Calculated properties

With HSE06 on r2SCAN+rVV10 geometries, we obtain for a substrate-free ZrO2 film 6 cation layers thick, cut parallel to the (110) plane of the tetragonal P42/nmc crystal (Miller indices referred to a 3.6 × 3.6 × 5.2 Å cell, NH substituted for O, 2 per 26 Å² surface cell on each side) (remark: not checked against measurements; it may have no barrier to the lower form; sensitive to the arrangement of H; only metastable; the k-mesh can miss a band edge) an electron affinity (from the bulk band edge, mean of both faces) of 1.13 eV.

With one-shot HSE06 on r2SCAN+rVV10 orbitals and geometries, we obtain for a free-standing (011) film of 3 cation layers cut from monoclinic (P21/c) Hf0.5Zr0.5O2 (Hf and Zr in alternate planes, bare) (remark: not checked against measurements; the k-mesh can miss a band edge) an electron affinity (from the bulk band edge, face with the higher vacuum level) of 2.47 eV and an electron affinity (from the bulk band edge, face with the lower vacuum level) of 1.73 eV.

Calculations on a slab model of the orthorhombic Pca21 HfO2 (111) surface (free-standing, 5 cation layers) (polar axis: c, substitution: 3 O → 2 N, substitutions per face per cell: 1, cell area: 45 Å²) with one-shot HSE06 on r2SCAN+rVV10 orbitals and geometries (remark: not checked against measurements; the k-mesh can miss a band edge) yield an electron affinity (from the bulk band edge, polarization's positive face) of 1.45 eV and an electron affinity (from the bulk band edge, polarization's negative face) of 2.21 eV.

Calculations on the 6-cation-layer rutile (P42/mnm) SnO2(100) slab in vacuum (2×1 cell, with 1 × (O replaced by 2 Cl) on each face per 30 Å² cell) with one-shot HSE06 on r2SCAN+rVV10 orbitals and geometries (remark: not checked against measurements; a one-shot gap may be too wide; the k-mesh can miss a band edge) yield an electron affinity (from the bulk band edge, mean of both faces) of 6.72 eV.